Computed values

Task: estimate the r2SCAN+SOC result for AgHg2AlSe2S2 (Cm, #8).
Answer: E_f -0.5 eV atom⁻¹